DFT results

tetragonal CoRhSr$_{2}$N in No. 123 by r²SCAN -> net moment 0.35 μB per atom